monoclinic Ca2 Mn3 O8 (C2/m, No. 12), Sb_Mn (site 2 of 2), 1 in every 6 substituted | DFT (PBEsol) (remark: doubtful) | substitutional energy: 1.4 eV
trigonal Hf1 N3 Ti2 (P-3m1, No. 164), F_N (next to 6 Ti), 1 in every 12 substituted | DFT (PBEsol) | substitutional energy: -0.1 eV
tetragonal ordered Cd0.5Zn0.5Se (P-4m2, No. 115), Mg_Zn, 1 in every 8 substituted | DFT-LDA (remark: doubtful: it includes the strain energy of another functional's geometry) | substitutional energy: -1.0 eV
orthorhombic dicalcium stannide (Pnma, No. 62), Sr_Ca (4-fold site), 1 in every 16 substituted | revPBE | substitutional energy: 0.1 eV
monoclinic ordered Ga0.2Al0.8As (Cm, No. 8), Si_As (next to 3 Al and 1 Ga), 1 in every 15 substituted | PBE+D3(BJ) (remark: doubtful: it includes the strain energy of another functional's geometry) | substitutional energy: 1.9 eV
trigonal ordered Sn0.2Si0.8C (P3m1, No. 156), In_Sn, 1 in every 4 substituted | MACE-MPA-0 (machine-learned potential) | substitutional energy: 0.2 eV
rhombohedral Al1 Sc1 (R-3m, No. 166), Cd_Al, doped at 1 in 16, biaxially strained by +4.5% in the (111) plane | RPBE (remark: doubtful: it includes the strain energy of another functional's geometry) | substitutional energy: 0.2 eV
triclinic Ga4 In3 P7 (P1, No. 1), Sn_In (site 2 of 3), 1 in every 6 substituted | PET-OMat-S (machine-learned potential) | substitutional energy: 0.6 eV
antifluorite magnesium germanide, As_Ge, 1 in every 8 substituted | TPSS | substitutional energy: -0.5 eV
zinc-blende InSb (F-43m), Si substituting for In, 1 in 16 | PBE+D3(BJ) (remark: doubtful: it includes the strain energy of another functional's geometry) | substitutional energy: 0.9 eV
HfZr (P-6m2), Y substituting for Zr, under -3% of biaxial strain in the (0001) plane, 1 in 18 | DFT-LDA (remark: doubtful: it includes the strain energy of another functional's geometry) | substitutional energy: 0.4 eV
orthorhombic ordered W0.25Mo0.75Se2 (Pmm2, No. 25), Fe_Mo (site 2 of 3), 1 in every 6 substituted | DFT-LDA (remark: doubtful: it includes the strain energy of another functional's geometry) | substitutional energy: 2.4 eV
tetragonal Ca2 Cl3 P1 Sn1 (P4/mmm, No. 123), Si_P, 1 in every 4 substituted | DFT (PBEsol) | substitutional energy: 1.6 eV
Sb2S3 (C2/m), Br substituting for S (3-fold site), 1 in 18 | r2SCAN+rVV10 (remark: doubtful: it includes the strain energy of another functional's geometry) | substitutional energy: 0.4 eV
tetragonal Ba2 O6 Sn1 Ta1 (P4/mmm, No. 123), Bi_Ta, 1 in every 4 substituted | PET-OMAD-S (machine-learned potential) | substitutional energy: 3.7 eV
trigonal Pt1 S2 Se2 Zr1 (P3m1, No. 156), As_S (next to 3 Zr), 1 in every 8 substituted | rev-vdW-DF2 | substitutional energy: 2.2 eV